Calculated properties

r²SCAN on HSE06 geometries run on monoclinic HfO2 [P21/c], W on Hf's site, charge +1, spin 1/2, about C1 symmetry, nucleus: Hf with 7 O at 2.04 to 2.28 Å, 3.41 Å from the atom with the most spin finished: net unpaired spin inside the atomic Voronoi polyhedron = 0.007 electrons
PBEsol on HSE06 geometries run on beta-Si3N4 [P63/m], Al on Si's site next to a vacancy of N, charge -1, spin 1/2, on the N site with 3 Si at a mean 1.73 Å, about Cs symmetry, nucleus: Si with 3 N at 1.75 to 1.76 Å, 3.02 Å from the atom with the most spin finished: net unpaired spin inside the atomic Voronoi polyhedron = 0.250 electrons
r²SCAN on HSE06 geometries run on diamond cubic Si [#227], (Sn_Si–Ga_Si) defect complex, charge 0, spin 1/2, about C3v symmetry, nucleus: Si with 4 Si at 2.35 to 2.36 Å, 3.87 Å from the atom with the most spin, mean of 3 alike (remark: probably depends on the cell's size) finished: net unpaired spin inside the atomic Voronoi polyhedron = 0.025 electrons
HSE06 hybrid DFT run on 4H-SiC [#186], Cu_Si, 4H polytype, charge 0, spin 3/2, on the hexagonal site of Si, about C3v symmetry, nucleus: Cu with 4 C at 2.01 to 2.02 Å, part of the defect and with the most spin finished: net unpaired spin inside the atomic Voronoi polyhedron = 0.678 electrons, site-projected net spin of s character (PAW sphere) = -0.012 electrons, l = 1 component of the spin population in the atom's PAW sphere = 0.102 electrons, d contribution to the site's PAW-sphere spin magnetisation = 0.470 electrons
PBEsol on HSE06 geometries run on zinc-blende GaP [#216], V_Ga, charge -1, spin 1, about C3v symmetry, nucleus: Ga with 4 P at 2.36 to 2.39 Å, 2.36 Å from the atom with the most spin, mean of 6 alike finished: net unpaired spin inside the atomic Voronoi polyhedron = 0.019 electrons
PBEsol on HSE06 geometries run on α-quartz SiO2, Cr_Si, charge -1, spin 3/2, about C2 symmetry, nucleus: Si with 4 O at 1.58 to 1.63 Å, 3.16 Å from the atom with the most spin, mean of 2 alike finished: net unpaired spin inside the atomic Voronoi polyhedron = 0.011 electrons
HSE06 hybrid DFT run on alpha-Ge, (V_Ge–B_Ge) defect complex, at the measured lattice, charge 0, spin 1/2, about Cs symmetry, nucleus: Ge with 4 Ge at 2.45 to 2.48 Å, 5.95 Å from the atom with the most spin, mean of 2 alike (remark: sensitive to the k-mesh) finished: net unpaired spin inside the atomic Voronoi polyhedron = 0.027 electrons, site-projected net spin of s character (PAW sphere) = 0.005 electrons, l = 1 component of the spin population in the atom's PAW sphere = 0.012 electrons
HSE06 hybrid DFT run on tetragonal HfSiO4 [#141], (H_i–V_O) defect complex, charge 0, spin 1/2, about Cs symmetry, nucleus: Hf with 7 O at 2.10 to 2.31 Å and 1 H at 2.33 Å, 3.66 Å from the atom with the most spin (remark: this charge is never the stable one) finished: net unpaired spin inside the atomic Voronoi polyhedron = 0.189 electrons, site-projected net spin of s character (PAW sphere) = 0.004 electrons, l = 1 component of the spin population in the atom's PAW sphere = 0.006 electrons, d contribution to the site's PAW-sphere spin magnetisation = 0.172 electrons
PBEsol on HSE06 geometries run on monoclinic ZrO2, Fe_Zr, charge 0, spin 2, about C1 symmetry, nucleus: Fe with 6 O at 1.82 to 2.31 Å, part of the defect and with the most spin (remark: the ground state is unsure) finished: net unpaired spin inside the atomic Voronoi polyhedron = 3.268 electrons